DFT results

PBEsol run on Fe₅CoNi₂B₈ (Pm), [100] axis strained uniaxially by -1% finished: density of states N(E) averaged over approximately E_F ± 0.4 eV = 0.624 states/eV per atom, spin polarisation near the Fermi level = -48.44 %, maximum atom-resolved spin moment = 0.955 μB, E_strain = 0.432 meV/atom, applied uniaxial stress (σ > 0 for tension) = -1.618 GPa
LDA run on Fe₃Co₃PtNi₅ (Pm) finished: density of states N(E) averaged over approximately E_F ± 0.4 eV = 0.900 states/eV per atom, spin polarisation near the Fermi level = -38.33 %, maximum atom-resolved spin moment = 2.752 μB
optB88-vdW run on perovskite SrVO₃ finished: density of states N(E) averaged over approximately E_F ± 0.4 eV = 0.319 states/eV per atom
PBE run on Fe₆Co₅Ni (Cmmm), under biaxial strain of +1% in the (100) plane finished: density of states N(E) averaged over approximately E_F ± 0.4 eV = 0.857 states/eV per atom, spin polarisation near the Fermi level = -64.95 %, maximum atom-resolved spin moment = 2.785 μB, E_strain = 1.397 meV/atom, average in-plane stress (tensile positive) = 2.000 GPa
PBE run on indium antimonide-IV (Cmcm), uniaxial strain ∥ [001]: +1.6%, transverse dimensions constant finished: density of states N(E) averaged over approximately E_F ± 0.4 eV = 0.374 states/eV per atom
LDA run on HfCrSb2 (P-3m1), +2% biaxial strain in the (0001) plane finished: density of states N(E) averaged over approximately E_F ± 0.4 eV = 0.617 states/eV per atom, maximum atom-resolved spin moment = 2.367 μB, E_strain = 4.490 meV/atom, average in-plane stress (tensile positive) = 1.520 GPa
AM05 run on cobalt digermanide (Cmce), under biaxial strain of +1% in the (001) plane finished: density of states N(E) averaged over approximately E_F ± 0.4 eV = 0.427 states/eV per atom
LDA run on K₃Co₂Cl₇ (I4/mmm) (remark: doubtful) finished: density of states N(E) averaged over approximately E_F ± 0.4 eV = 0.794 states/eV per atom, spin polarisation near the Fermi level = -73.99 %